DFT results

ωB97M-V/SMD//B3LYP-D4 with 12 explicit outer waters gives the aqueous half-reaction [RuF(OH)3(H2O)2] + H⁺ + e⁻ ⇌ [RuF(OH)2(H2O)3] (remark: the method's mean absolute error on like measurements is 0.19 V) a standard reduction potential vs SHE of 1.05 V.

ωB97M-V/SMD//B3LYP-D4 with no outer waters and a literature proton hydration energy predicts that the aqueous half-reaction [AsO(OH)3] + 2 e⁻ ⇌ [AsO2(OH)]²⁻ + H2O (remark: this method missed its lab check; the method's mean absolute error on like measurements is 0.49 V) has a standard reduction potential vs SHE of -0.40 V.

r2SCAN-D4/SMD//B3LYP-D4 with no outer waters and a literature proton hydration energy predicts that the aqueous half-reaction [Sn(OH)2(H2O)4]²⁺ + 2 e⁻ ⇌ [Sn(OH)2(H2O)] + 3 H2O (remark: the same calculation in ωB97M-V/SMD missed its lab check; the method's mean absolute error on like measurements is 0.26 V) has a standard reduction potential vs SHE of 0.38 V.

r2SCAN-D4/SMD//B3LYP-D4 with no outer waters and a literature proton hydration energy predicts that the aqueous half-reaction [Cu(H2PO4)(H2O)5]⁺ + e⁻ ⇌ [Cu(H2PO4)(H2O)3] + 2 H2O (ligand, in any protonation state: phosphate) (remark: the same calculation in ωB97M-V/SMD missed its lab check; the method's mean absolute error on like measurements is 0.26 V) has a standard reduction potential vs SHE of 0.10 V.

ωB97M-V/SMD//B3LYP-D4 with 12 explicit outer waters plus a DLPNO-CCSD(T) correction found without them predicts that the aqueous half-reaction [Sb(OH)4(H2O)2]⁺ + 2 H⁺ + 2 e⁻ ⇌ [Sb(OH)2(H2O)2]⁺ + 2 H2O (remark: the method's mean absolute error on like measurements is 0.09 V) has a standard reduction potential vs SHE of 0.59 V.

ωB97M-V/SMD//B3LYP-D4 with no outer waters and a literature proton hydration energy predicts that the aqueous half-reaction [TiCl2(H2O)4]²⁺ + e⁻ ⇌ [TiCl2(H2O)4]⁺ (remark: this method missed its lab check; the method's mean absolute error on like measurements is 0.49 V) has a standard reduction potential vs SHE of 1.66 V.

PBE0-D3(BJ)/SMD//B3LYP-D4 with 12 explicit outer waters gives the aqueous half-reaction [NiCl3(H2O)3] + e⁻ ⇌ [NiCl3(H2O)3]⁻ (remark: the method's mean absolute error on like measurements is 0.19 V; spin-contaminated) a standard reduction potential vs SHE of 2.30 V.

r2SCAN-D4/SMD//B3LYP-D4 with 12 explicit outer waters gives the aqueous half-reaction [V(OH)(H2O)5]²⁺ + e⁻ ⇌ [V(OH)(H2O)5]⁺ (remark: the method's mean absolute error on like measurements is 0.30 V) a standard reduction potential vs SHE of -0.67 V.

ωB97M-V/SMD//B3LYP-D4 with no outer waters predicts that the aqueous half-reaction [RuOF3(OH)(H2O)] + 2 H⁺ + 2 e⁻ ⇌ [RuF3(OH)(H2O)2] (remark: this method missed its lab check; the method's mean absolute error on like measurements is 0.49 V) has a standard reduction potential vs SHE of 1.79 V.

PBE0-D3(BJ)/SMD//B3LYP-D4 with no outer waters gives the aqueous half-reaction [RuO4]⁻ + H2O + H⁺ + e⁻ ⇌ [RuO3(OH)(H2O)]⁻ (remark: the same calculation in ωB97M-V/SMD missed its lab check; the method's mean absolute error on like measurements is 0.38 V) a standard reduction potential vs SHE of 0.99 V.

DLPNO-CCSD(T)/CBS//B3LYP-D4 plus ωB97M-V/SMD solvation with no outer waters and a literature proton hydration energy predicts that the aqueous half-reaction [Sn(OH)(H2O)5]³⁺ + 2 e⁻ ⇌ [Sn(OH)(H2O)3]⁺ + 2 H2O (remark: the same calculation in ωB97M-V/SMD missed its lab check; the method's mean absolute error on like measurements is 0.29 V) has a standard reduction potential vs SHE of 0.92 V.

ωB97M-V/C-PCM//B3LYP-D4 with no outer waters and a literature proton hydration energy predicts that the aqueous half-reaction [Mn(HO2)(H2O)5]²⁺ + e⁻ ⇌ [Mn(HO2)(H2O)5]⁺ (ligand, in any protonation state: peroxide) (remark: the same calculation in ωB97M-V/SMD missed its lab check; spin-contaminated) has a standard reduction potential vs SHE of 1.45 V.

PBE0-D3(BJ)/SMD//B3LYP-D4 with no outer waters gives the aqueous half-reaction [Cu(OH)2(H2O)3] + H⁺ + e⁻ ⇌ [Cu(OH)(H2O)] + 3 H2O (remark: the same calculation in ωB97M-V/SMD missed its lab check; the method's mean absolute error on like measurements is 0.38 V) a standard reduction potential vs SHE of 1.01 V.

PBE0-D3(BJ)/SMD//B3LYP-D4 with no outer waters and a literature proton hydration energy gives the aqueous half-reaction [RuF2(OH)2(H2O)2] + e⁻ ⇌ [RuF2(OH)2(H2O)2]⁻ (remark: the same calculation in ωB97M-V/SMD missed its lab check; the method's mean absolute error on like measurements is 0.38 V) a standard reduction potential vs SHE of -0.17 V.

PBE0-D3(BJ)/SMD//B3LYP-D4 with no outer waters and a literature proton hydration energy predicts that the aqueous half-reaction [Co(C3H2O4)(H2O)4]⁺ + e⁻ ⇌ [Co(C3H2O4)(H2O)4] (ligand, in any protonation state: malonate) (remark: the same calculation in ωB97M-V/SMD missed its lab check; the method's mean absolute error on like measurements is 0.38 V) has a standard reduction potential vs SHE of 1.83 V.

ωB97M-V/SMD//B3LYP-D4 with no outer waters predicts that the aqueous half-reaction [RuO2(H2O)4]²⁺ + 2 H⁺ + 2 e⁻ ⇌ [RuO(H2O)5]²⁺ (remark: this method missed its lab check; the method's mean absolute error on like measurements is 0.49 V) has a standard reduction potential vs SHE of 1.72 V.

ωB97M-V/SMD//B3LYP-D4 with 12 explicit outer waters gives the aqueous half-reaction [VOF(H2O)4]⁺ + H⁺ + e⁻ ⇌ [VF(OH)(H2O)4]⁺ (remark: the method's mean absolute error on like measurements is 0.19 V) a standard reduction potential vs SHE of 0.68 V.

r2SCAN-D4/SMD//B3LYP-D4 with 12 explicit outer waters gives the aqueous half-reaction [Fe(C2H7NO)(H2O)5]³⁺ + e⁻ ⇌ [Fe(C2H7NO)(H2O)4]²⁺ + H2O (ligand, in any protonation state: ethanolamine) (remark: the method's mean absolute error on like measurements is 0.30 V) a standard reduction potential vs SHE of 0.31 V.

PBE0-D3(BJ)/SMD//B3LYP-D4 with no outer waters and a literature proton hydration energy gives the aqueous half-reaction [Co(H2O)6]³⁺ + e⁻ ⇌ [Co(H2O)6]²⁺ (remark: the same calculation in ωB97M-V/SMD missed its lab check; the method's mean absolute error on like measurements is 0.38 V) a standard reduction potential vs SHE of 2.93 V.

LC-ωPBE-D3(BJ)/SMD//B3LYP-D4 with no outer waters and a literature proton hydration energy predicts that the [Mn(HO₂)₂(H₂O)₄]⁺/⁰ couple in water (ligand, in any protonation state: peroxide) (remark: the same calculation in ωB97M-V/SMD missed its lab check; the method's mean absolute error on like measurements is 0.44 V) has a standard reduction potential vs SHE of 0.30 V.

r2SCAN-D4/SMD//B3LYP-D4 with no outer waters and a literature proton hydration energy gives the electrode reaction [SnCl₃(H₂O)₃]⁺ + 2 e⁻ = [SnCl₃]⁻ + 3 H₂O in water (remark: the same calculation in ωB97M-V/SMD missed its lab check; the method's mean absolute error on like measurements is 0.26 V) a standard reduction potential vs SHE of 0.56 V.

PBE0-D3(BJ)/SMD//B3LYP-D4 with no outer waters and a literature proton hydration energy gives the [CoF₂(H₂O)₄]⁺/⁰ couple in water (remark: the same calculation in ωB97M-V/SMD missed its lab check; the method's mean absolute error on like measurements is 0.38 V) a standard reduction potential vs SHE of 1.86 V.

PBE0-D3(BJ)/SMD//B3LYP-D4 with no outer waters predicts that the aqueous half-reaction [VOCl(OH)(H2O)2] + H2O + H⁺ + e⁻ ⇌ [VCl(OH)2(H2O)3] (remark: the same calculation in ωB97M-V/SMD missed its lab check; the method's mean absolute error on like measurements is 0.38 V) has a standard reduction potential vs SHE of 0.34 V.

r2SCAN-D4/SMD//B3LYP-D4 with 12 explicit outer waters gives the aqueous half-reaction [Fe(H3SiO4)(H2O)5]²⁺ + e⁻ ⇌ [Fe(H3SiO4)(H2O)5]⁺ (ligand, in any protonation state: silicate) (remark: the method's mean absolute error on like measurements is 0.30 V) a standard reduction potential vs SHE of 0.07 V.

r2SCAN-D4/SMD//B3LYP-D4 with no outer waters and a literature proton hydration energy gives the aqueous half-reaction [Cu(NH2OH)2(H2O)4]²⁺ + e⁻ ⇌ [Cu(NH2OH)2(H2O)]⁺ + 3 H2O (ligand, in any protonation state: hydroxylamine) (remark: the same calculation in ωB97M-V/SMD missed its lab check; the method's mean absolute error on like measurements is 0.26 V) a standard reduction potential vs SHE of 0.32 V.

r2SCAN-D4/SMD//B3LYP-D4 with 12 explicit outer waters predicts that the aqueous half-reaction [RuO4(OH)]⁻ + H⁺ + e⁻ ⇌ [RuO4]⁻ + H2O (remark: the method's mean absolute error on like measurements is 0.30 V; a relaxation didn't converge) has a standard reduction potential vs SHE of 1.65 V.

LC-ωPBE-D3(BJ)/SMD//B3LYP-D4 with no outer waters and a literature proton hydration energy predicts that the aqueous half-reaction [VF4(H2O)2]⁻ + e⁻ ⇌ [VF4(H2O)2]²⁻ (remark: the same calculation in ωB97M-V/SMD missed its lab check; the method's mean absolute error on like measurements is 0.44 V) has a standard reduction potential vs SHE of -1.87 V.

LC-ωPBE-D3(BJ)/SMD//B3LYP-D4 with no outer waters and a literature proton hydration energy predicts that the aqueous half-reaction [RuF3(OH)2(H2O)]⁻ + e⁻ ⇌ [RuF3(OH)2(H2O)]²⁻ (remark: the same calculation in ωB97M-V/SMD missed its lab check; the method's mean absolute error on like measurements is 0.44 V) has a standard reduction potential vs SHE of -0.27 V.

r2SCAN-D4/SMD//B3LYP-D4 with 12 explicit outer waters gives the aqueous half-reaction [As(HPO4)(OH)4]⁻ + 2 H⁺ + 2 e⁻ ⇌ [As(HPO4)(OH)2]⁻ + 2 H2O (ligand, in any protonation state: phosphate) (remark: the method's mean absolute error on like measurements is 0.30 V) a standard reduction potential vs SHE of 0.54 V.

LC-ωPBE-D3(BJ)/SMD//B3LYP-D4 with no outer waters predicts that the aqueous half-reaction [Sb(OH)6]⁻ + 2 H⁺ + 2 e⁻ ⇌ [Sb(OH)4]⁻ + 2 H2O (remark: the same calculation in ωB97M-V/SMD missed its lab check; the method's mean absolute error on like measurements is 0.44 V) has a standard reduction potential vs SHE of 0.27 V.

PBE0-D3(BJ)/SMD//B3LYP-D4 with no outer waters and a literature proton hydration energy gives the aqueous half-reaction [Co(C2H3N3)(H2O)5]³⁺ + e⁻ ⇌ [Co(C2H3N3)(H2O)5]²⁺ (ligand, in any protonation state: 1,2,4-triazole) (remark: the same calculation in ωB97M-V/SMD missed its lab check; the method's mean absolute error on like measurements is 0.38 V) a standard reduction potential vs SHE of 2.58 V.

ωB97M-V/SMD//B3LYP-D4 with 12 explicit outer waters predicts that the 2-electron reduction of aqueous [SnCl(OH)₄(H₂O)]⁻ to [SnCl(OH)₂]⁻ with uptake of 2 H⁺ and loss of 3 H₂O (remark: the method's mean absolute error on like measurements is 0.19 V) has a standard reduction potential vs SHE of 0.09 V.